HfZrO4 (Pc), (010) surface, 15.1 Å film; HSE06@PBE; theoretical band gap: 5.29 eV
BiSb3S3Te3 (#8), two-dimensional crystal, 2 layers; LDA; theoretical band gap: 0.36 eV